crystal  functional  remark  result
a-Ta0.43Zr0.43Y0.14O2.15  r2SCAN+rVV10  a learned potential made the glass  average O Born effective charge Z* -2.48 e; average Ta Born effective charge Z* 5.91 e; average Y Born effective charge Z* 4.06 e; average Zr Born effective charge Z* 5.22 e
a-La0.57Zr0.43O1.71  r2SCAN+rVV10  a learned potential made the glass  average La Born effective charge Z* 4.17 e; average O Born effective charge Z* -2.61 e; average Zr Born effective charge Z* 4.88 e